Simulation summary

CaBi2O6 [P-31m] (+1% biaxial strain in the (0001) plane) was studied in BLYP+D3(BJ) (remark: doubtful: it relaxed to a cell whose proportions differ from the given one's by over 8%; without LO-TO splitting), where its highest zone-center phonon frequency equals 520 cm-1. Within r²SCAN, CdGa4Sb4S [R3m] is found to have a formation energy of -0.34 eV/atom. Within r2SCAN+D3(BJ), NBrCl [P-1] (+0.8% isotropic strain within the (100) plane) is found to have a lowest optical phonon at the zone centre (negative if imaginary) of 28.07 cm⁻¹. Within LDA, YNi4Ge [Cmmm] is found to have a volume of 13.0 Å³/atom. Zn2SiO4 [I-42m] was studied in SevenNet-0+D3(BJ) (machine-learned potential), where its formation energy equals -2.07 eV/atom. In experiments on Zn2SiO4 (R-3), the formation enthalpy is -1636.7 kJ/mol (298 K). ordered In0.5Ga0.5As0.75Sb0.25 [P3m1] (+1% isotropic strain within the (0001) plane) was studied in PET-OMat-S (machine-learned potential), where its lowest optical phonon at the zone centre (negative if imaginary) equals 31.18 cm⁻¹. Within r2SCAN+D3(BJ), ZnGa2ZrN4 [I-4] (remark: doubtful) is found to have a hole mass (harmonic mean over directions) of 1.064 m_e. Within mTASK, Be3ZnSe4 [P-43m] (+0.5% biaxial strain in the (110) plane) is found to have a theoretical smallest direct gap of 4.396 eV.